Task: estimate the r2SCAN+rVV10 on rescaled rev-vdW-DF2 geometries result for the TiSi(210) slab with one As atom substituted at the Ti site 0.4 Å below its Si/Ti-terminated surface (b shortest, a longest axis (b < c < a)) (remark: the same calculation in rev-vdW-DF2 missed its lab check on pure metals).
Answer: formation energy of substitutional As at the Ti site relative to AsH3(g) − 3/2 H2(g) and Ti(s) 1.53 eV and segregation energy E_seg with respect to the same type of site at a depth of 5.1 Å (negative if this site is favoured) -2.13 eV

Task: estimate the RPBE at r2SCAN's lattice result for the vacancy–Si complex (v(O)–Si(Al)) in theta-Al2O3 (charge +1, at a 3-fold site of O, C1 symmetry, atom: the defect's Si, with 3 O as neighbours).
Answer: Einstein frequency along the stiffest axis (all other atoms fixed) 555 cm-1

Task: estimate the r2SCAN molecular dynamics result for the recoil ejection of SiBr from the surface of Si(100)(2×1) with H–Si–Si–H dimers after replacement of H by Br to a coverage of 5.1 × 10¹⁴ atoms/cm² (one run with SiBr recoiling as a unit at an initial 17.54 eV along the outward normal, bound to the surface by 3 Si–Si bonds, its Si starting 2.08 Å below the uppermost atom, 1.18 nm² supercell at 0 K).
Answer: height gain of the SiBr after 9.35 fs 0.52 angstrom, height gain of the SiBr after 19.14 fs 1.03 angstrom, height gain of the SiBr after 29.24 fs 1.53 angstrom, height gain of the SiBr after 39.75 fs 2.00 angstrom, height gain of the SiBr after 52.6 fs 2.56 angstrom and height gain of the SiBr after 64.23 fs 3.04 angstrom

Q: What does r2SCAN give for an O atom (neighbours Ga at 1.78 Å (which has 4 O), Ga at 1.83 Å (4 O), Zn at 2.05 Å (4 O); 2.4 Å from the defect) at interstitial H (charge -1; as H on metal; nearest metals Zn at 1.7 Å, Zn at 1.7 Å, Ga at 2.6 Å, Ga at 3.0 Å and Zn at 3.6 Å) in amorphous In-Ga-Zn oxide (In:Ga:Zn = 1:3:2) (remark: not checked against measurements; a learned potential made the glass; usually not the lowest form at this charge; without the cell's charged background, about 0.2 eV higher per unit of positive charge; with the core hole its sign may differ)?
A: The ΔE_B(O 1s, initial state) with respect to the pristine-film O average is 0.21 eV and the initial-state contribution to the O 1s binding energy shift, referenced to the same atom with no defect present is -0.64 eV.

Task: estimate the HSE06-D3(BJ)//r2SCAN+rVV10 result for the reaction OH* + AcOH → OAc* + H2O (surface group's replacement) on a-InGaZnO4 (6.9 OH/nm²) (A_cell = 1.16 nm²) (remark: one patch of a glass that a learned potential made).
Answer: slab ε_LUMO referenced to the vacuum level (after the step, any evolved gas removed) -3.48 eV

Task: estimate the r2SCAN result for S on N's site next to a vacancy of N in wurtzite GaN (P63mc) (charge 0, Cs symmetry, local vibrational mode: the highest of 3, mainly a stretch of Ga-S, in a phonon gap) (remark: its lab check passed, but had no case like this; the structure may be metastable in r2SCAN).
Answer: isotopic shift of the harmonic frequency on replacing the defect's ³²S with ³⁴S -8.6 cm-1

Q: What does r2SCAN+rVV10 give for the band of the symmetric C-H stretch of CH2 bonded to C and Ir (one mode per cell) at the reacting site after the step ZnEt* → Zn* + Et* (earlier: ZnEt2 dissociates at its bond to Et) on bare Ir(111) (1.0 nm² cell) (remark: such values missed their lab check in r2SCAN+rVV10; noisy force constants; the product may have lower forms)?
A: The harmonic normal-mode frequency is 2995 cm-1, the anharmonic wavenumber estimated from a Morse potential is 2859 cm-1 and the vibrational wavenumber in the harmonic approximation with hydrogen exchanged for deuterium is 2176 cm-1.

Task: estimate the r2SCAN+rVV10 result for the band of the skeletal bend at CH bonded to two C and Ru (mixed with the antisymmetric Ru-C stretch of CH bonded to two C and Ru; the lower in wavenumber of 2 such; 2 modes per cell) at the reacting site before the step O-Ru(C5H5)* + HCOOH → O-Ru(O2CH)* + CpH (earlier: RuCp2 binds at O-H and loses Cp as CpH) on α-cristobalite SiO2(101) slab bearing 4.9 single silanols (≡Si-OH) per square nanometer of surface (1.6 nm² per periodic cell) (remark: not checked against measurements).
Answer: infrared band strength per cell for out-of-plane polarisation 1.5 km/mol

Task: estimate the PBEsol on rescaled r2SCAN geometries result for a free-standing 0.56 nm diameter [100] nanowire of Mo3Al (Pm-3n) (8 atoms per repeat, as Al2Mo6) (remark: this method missed its lab check on elements' work functions).
Answer: work function 4.07 eV

Q: What does r2SCAN+rVV10 give for zinc blende Zn0.67Mg0.33O doped with Ge on 4.17% of cation sites, charge-compensated by cation vacancies on 4.17% of cation sites (no applied stress, one SQS realization with cell contents Zn28Mg16Ge2O48)?
A: The mean q_B(Zn) is 1.27 e, the mean q_B(Mg) is 1.73 e, the mean q_B(Ge) is 2.42 e and the mean q_B(O) is -1.42 e.

Q: What does RPBE on r2SCAN geometries give for a Na-for-Al substitution (Na(Al)) in cubic RhAl (#221) (chemical potentials bounded by the elemental phases or spontaneous vacancy formation, competing compounds not considered) (remark: not checked against measurements)?
A: The Na impurity formation energy in the Rh-rich limit, referenced to bulk Na is 0.44 eV and the Na impurity formation energy in the Al-rich limit, referenced to bulk Na is 2.03 eV.

Task: estimate the r2SCAN result for the Te–Si complex (Te(As)–Si(As)) in ZB GaAs (most stable configuration of each charge state).
Answer: relaxation volume in charge state 0 11.9 Å3, lowest (most negative or least positive) strain derivative of the formation energy among defect orientations, (001) biaxial tension, q = 0 -62 meV/%, max. slope of formation energy vs. (001) biaxial tensile strain across orientational variants of the defect, charge 0 -61 meV/% and strain coefficient of the formation energy for uniaxial stress along [110], tension positive, charge state q = 0 -30 meV/%

Task: estimate the HSE06 result for a Mg-for-Bi substitution (Mg(Bi)) in orthorhombic SrBi2Ta2O9 (#36) (remark: this charge state isn't settled).
Answer: closest magnesium–oxygen distance, charge state +3 1.97 angstrom and distance of the Mg atom from the lattice site, charge +3 0.46 angstrom

Task: estimate the r2SCAN+rVV10//rev-vdW-DF2 result for the reaction C2H6* → 2 CH3* on Sc/Si-terminated ScSi(010) (axes c < a < b) (remark: not checked against measurements).
Answer: energy of reaction with all species adsorbed separately -0.15 eV

Q: What does ωB97X-D3(BJ) give for the gas-phase proton-transfer reaction ZrCl4 + CH3CH2OH → Zr(CH3CH2O)Cl3 + HCl?
A: The entropy change from separated reactants to the transition state on the singlet potential energy surface at 298 K and 1 bar is -154.5 J/(mol K) and the ZPE contribution to ΔH‡ relative to the separated reactants on the singlet surface is -9.5 kJ mol⁻¹.

Task: estimate the harmonic transition-state theory on r2SCAN+rVV10//rev-vdW-DF2 result for *RuO(C6H6) → *Ru(C6H6) + *O over Ru(10-11) (remark: the same calculation in rev-vdW-DF2 missed its lab check on barriers; an adsorbate's ring lies on the surface, and has nearly left its metal; close to its periodic image, so may depend on the cell's size).
Answer: lg(k_rev/s⁻¹) at 300 °C, site-normalised, unit coverages 6.9

Task: estimate the r2SCAN result for a Zn atom (bonded to 3 O; to 4 O without the defect; 2.47 Å from the defect) at an O vacancy (charge 0; the missing O was bonded to 4 Zn; nearest metals Zn at 1.5 Å, Zn at 1.8 Å, Zn at 1.9 Å, Zn at 2.5 Å and Zn at 3.3 Å) in amorphous Ga-Zn oxide (Ga:Zn = 1:5) (remark: such values missed their lab check; a learned potential made the glass).
Answer: ⁶⁷Zn quadrupolar coupling constant C_Q 43.5 MHz and quadrupolar asymmetry parameter η_Q 0.52

Task: estimate the HSE06 on r2SCAN geometries result for a Zn atom (bonded to 4 O; 3.86 Å from the defect) at interstitial H (charge -1; as H on metal; nearest metals Zn at 1.6 Å, In at 1.8 Å, Zn at 2.3 Å, Zn at 3.3 Å and In at 3.4 Å) in In-Zn-O in the amorphous phase (In:Zn at. ratio 1:2) (remark: such values missed their lab check; a learned potential made the glass; usually not the lowest form at this charge; the sign means little, as η is near 1).
Answer: ⁶⁷Zn quadrupolar coupling constant C_Q -20.4 MHz

Q: What does r2SCAN give for a Hf atom (bonded to 5 O at 2.01 to 2.43 Å and 2 N at 2.12 to 2.50 Å; bonded to the added N; 2.6 Å into the amorphous HfO2 from the electrode's outer plane) at interstitial N (2.2 Å into the amorphous HfO2 from the electrode's outer plane) in a stack of TiN(001)/a-HfO2/TiN(001) stack (remark: one small model of the interface; the stack has a lower, rebuilt form; includes a wider rearrangement of the stack)?
A: The q_Bader(Hf) in the ground state is 2.62 e and the on-site electron population difference, core-hole state minus ground state, in bands within ~1 eV of E_F is 0.23.

Q: What does HSE06 ΔSCF on r2SCAN geometries give for the Li–Zr complex (Li(i)–Zr(Hf)) in baddeleyite-type HfO2 (charge +1, atom: O with 1 Li at 1.81 Å, 2 Hf at 2.11 Å and 1 Zr at 2.18 Å, 1.8 Å from the defect) (remark: such values missed their lab check)?
A: The O 1s core-level shift relative to the same site in the perfect crystal is 0.45 eV and the O 1s BE shift referenced to the mean over O sites in the pristine host is 0.19 eV.

Q: What does HSE06-D3(BJ)//r2SCAN+rVV10 with a ωB97M-V cluster correction give for the etch step (*Ge)2(*GeI)GeI + I(g) → (*Ge)2GeI2 + *GeI• (I• breaking the Ge-Ge dimer bond) on Ge(100) 2×1 with both atoms of every dimer bearing one I (1.28 nm² slab cell) (remark: r2SCAN+rVV10 missed its lab check on barriers; a barrierless path may exist; its electronic state is in doubt; semilocal DFT tends to lower or remove radicals' barriers; without the halogen atom's spin-orbit coupling)?
A: The transition state energy with respect to the separated reactants is 1.08 eV.

Task: estimate the HSE06 on r2SCAN geometries result for an O atom (bonded to 2 In and 1 Ga; 3.58 Å from the defect) at interstitial H (charge -1; as a hydroxyl; nearest metals In at 2.4 Å, Ga at 2.6 Å, In at 2.6 Å, In at 2.7 Å and In at 2.8 Å) in amorphous In-Ga oxide (In:Ga = 3:1) (remark: such values missed their lab check; a learned potential made the glass; it may ionize in a larger cell; metals trap two of the electrons, and in HSE06 such forms are almost never as stable as charge +1).
Answer: ¹⁷O NMR quadrupolar coupling parameter C_Q 4.64 MHz

Q: What does PBEsol give for N diffusion along the coincidence interface of Mo(110) with β-Si3N4(0001) (matched at 15:2 surface cells, rotated by 19.5°, Si3N4 strained by 3.6% and 1.5%) (remark: the same calculation in r2SCAN missed its lab check; an idealized interface)?
A: The migration activation energy E_m of the N interstitial along [-111] is 2.70 eV and the migration activation energy E_m of the N interstitial along [1-12] is 2.31 eV.

Q: What does HSE06 give for a Zr-for-Zn substitution (Zr(Zn)) in inverse spinel Zn2SnO4 (#91) (at the 4a Wyckoff position, CN = 6 (O), d_avg = 2.13 Å, Δμ_i = 0 for all exchanged species, referenced to the pure elements) (remark: a hybrid suits this metal reservoir poorly; not checked against measurements)?
A: The defect formation energy at mid-gap is -6.22 eV, the equilibrium charge state for a mid-gap Fermi level is 2 e and the defect formation energy of the +2 charge state for E_F at the valence band edge is -9.54 eV.

Task: estimate the optB86b-vdW on r2SCAN geometries result for Na migration by the interstitial mechanism in Ti2N (P42/mnm) (remark: not checked against measurements).
Answer: E_m along [001] 0.08 eV, activation energy for migration in three dimensions 2.50 eV and dissolution energy of Na at the rate-limiting saddle point (reference: bulk sodium) 5.94 eV

Q: What does rev-vdW-DF2 give for SiH2CH3 adsorbed on Si-terminated NiSi2(111) precovered with 7.8 CO per nm² (1.15 nm² cell) (remark: the surface itself rearranges; the layer rearranges into a lower form than its reference; an adsorbed state may be short-lived; the layer has a lower arrangement that the search missed; the layer is metastable)?
A: The adsorbate net charge from Bader charge analysis is 0.24 e, the adsorbate-induced work function change is -0.25 eV and the top harmonic vibrational frequency of the adsorbed species is 3056 cm-1.

Q: What does r2SCAN give for a Ga atom (bonded to 4 O at 1.82 to 1.88 Å) (the higher in coupling of 2 such) in In-Ga-O in the amorphous phase (In:Ga at. ratio 1:5) (defect-free, melt-quenched sample 5) (remark: such values missed their lab check; a learned potential made the glass)?
A: The ⁷¹Ga quadrupolar coupling constant C_Q is 15.4 MHz and the quadrupolar asymmetry parameter η_Q is 0.72.

Q: What does LAK on r2SCAN geometries give for an O atom (bonded to 1 In and 2 Ga; 2.40 Å from the defect) at an O vacancy (charge +2; the missing O was bonded to 1 In and 2 Ga; nearest metals Ga at 2.0 Å, Ga at 2.1 Å, In at 2.2 Å, Ga at 3.3 Å and Ga at 3.5 Å) in In-Ga-O in the amorphous phase (In:Ga at. ratio 1:2) (remark: such values missed their lab check; a learned potential made the glass)?
A: The ¹⁷O NMR quadrupolar coupling parameter C_Q is 5.75 MHz.

Q: What does BEEF-vdW on rescaled rev-vdW-DF2 geometries give for inward diffusion of H at the Al-terminated (110) surface of the γ phase of TiAl (indices of the four-atom cell, 1.5 H atoms/nm², from its most stable site up to 2.15 Å deep to that 2.15 to 5 Å deep) (remark: not checked against measurements)?
A: The overall ΔE‡ (no ZPE correction) is 0.46 eV.

Q: What does rev-vdW-DF2 on r2SCAN+rVV10 geometries give for the reaction Zn-O + HCl → Zn-Cl + H-O of one molecule with one Zn-O bond in amorphous Zn2SiO4 (at one 3.36 Å bond picked for a low transition state, with the attacked Zn bonded to 3 O, and the leaving O to 1 Si and 2 Zn at angles of 64°, 113° and 139° to the bond) (remark: the same calculation in r2SCAN+rVV10 missed its lab check on reaction energies; a learned potential made the glass; other bonds change too; the search is unsure in glasses with a metal; the molecule falls apart with no barrier; the attacked bond doesn't fully break; counted from a lower form of the glass)?
A: The overall reaction energy from the free gas molecule and guest-free glass to the product (negative if downhill) is -1.70 eV.

Q: What does a mean-field microkinetic model on RPBE//rev-vdW-DF2 (worse than guessing on published processes) give for thermal ALD of CuAl2 on Al/Cu-terminated θ-CuAl2(101) from [Cu(iPr-amd)]2, then AlH(CH3)2 (doses: 10 Pa for 2 s then 100 Pa for 10 s, with 5 s purges, iPr-amd: N,N'-diisopropylacetamidinate) (remark: this model missed its lab check; growth from the precursor alone may be false; the precursor already loosens a ligand as it lands; the model has no sink for the precursor's carbon, so any that stays limits growth; saturation is unsure, as dense layers rebuild the surface; the cycles deposit an excess of the co-reactant's metal, off the film's composition, with solid AlN favoured; the co-reactant alone keeps depositing its own metal)?
A: The net Al growth per cycle at 200 °C is 500 atoms/nm² and the net Cu growth per cycle at 200 °C is 2.0 atoms/nm².

Q: What does r2SCAN+rVV10 give for an O atom (bonded to C, and to Ti of the surface) of intact adsorbed Mo(CO)6 on bare C54-TiSi2(001) (coverage 0.64 per nm²) (remark: the thin slab distorts; the surface is metastable, as it has a lower form; at best metastable, as a reacted form is lower)?
A: The oxygen–carbon bond length is 1.20 angstrom, the interatomic distance of the O-Ti bond (adsorbate to substrate) is 2.18 angstrom and the z − z(top heavy atom of the adsorbate-free surface) is 2.2 angstrom.